Zr3Ti3CoSeS (P-6)
functional: LAK
density of states within about 0.4 eV of the Fermi level: 0.706 states/eV per atom

ScNiSn (F-43m), substitutional Au on the Ni site (Au_{Ni}), 1-in-8 replacement
functional: SG4
density of states within about 0.4 eV of the Fermi level: 0.851 states/eV per atom

ordered ScAs0.5Sb0.5 (P4/mmm)
functional: rev-vdW-DF2
density of states within about 0.4 eV of the Fermi level: 0.173 states/eV per atom

MgAgZn2Se4 (I-42m), neutral Ar interstitial defect (Ar_{i}), 32-site supercell
functional: r2SCAN meta-GGA
remark: doubtful: the cells may differ in a second way, such as a distortion that only some of them made, so their differences needn't come from the stated change
density of states within about 0.4 eV of the Fermi level: 0.347 states/eV per atom